iron (space group I4/mmm) by r2SCAN → density of states within about 0.4 eV of the Fermi energy 1.108 states/eV per atom, max. atomic spin moment ms 2.509 Bohr magnetons [measured: Fe (γ (fcc), Fm-3m): ordered moment = 0.7 μB (for Fe, approximate, metastable γ-Fe at low temperature)]